First-principles data

Within r2SCAN meta-GGA, MoNiGe4 (R-3m) is found to have an average volume per atom of 16 Å³ per atom. Y6ScInN8 (C2/m) (+1.2% uniaxial strain along [001]) was studied in PET-MAD-S 1.6 (machine-learned potential), where its energy difference ΔE with respect to the unstrained lattice equals 1.697 meV per atom and its axial stress under uniaxial loading (tensile positive) equals 3.141 GPa. Within r2SCAN meta-GGA, Sc2InAlO6 (R3) is found to have an average volume per atom of 11 Å³ per atom. Zr6FeTe2 (P-62m) (+1.5% biaxial strain in the (0001) plane) was studied in DFT (PBE), where its lattice strain Δd/d0 of the (0001) planes equals -1.104 %. Li3Fe3NbO8 (R-3m) (+1.5% uniaxial strain along [0001]) was studied in DFT (PBE), where its largest atomic spin magnetic moment equals 3.865 Bohr magnetons, its energy difference ΔE with respect to the unstrained lattice equals 0.729 meV per atom and its axial stress under uniaxial loading (tensile positive) equals 1.868 GPa. MoSnSe4 (P2/m) was studied in rVV10 (remark: doubtful: it includes the strain energy of another functional's geometry), where its heat of formation equals -0.3 eV/atom. Within PET-OMat-S (machine-learned potential), CoNiRu (Imm2) is found to have an average volume per atom of 12 Å³ per atom. Within HSE06 hybrid DFT, WMo3O12 (Pm) is found to have a theoretical VBM–CBM gap of 2.6 eV.